r²SCAN+U+rVV10 gives RbGeVI6 (P312, trigonal) a calculated least direct gap of 0.45 eV and a calculated band gap with spin-orbit coupling of 0.34 eV.
r2SCAN predicts that Ca3SeF3 (R-3, rhombohedral) has a calculated least direct gap of 1.42 eV.
HSE06 predicts that InMg2Rb2Br7 (I4/mmm, tetragonal) has a calculated least direct gap of 4.83 eV and a calculated band gap with spin-orbit coupling of 4.34 eV.
r²SCAN+rVV10 gives ScSrCsBr6 (P-31c, trigonal) a calculated least direct gap of 3.94 eV.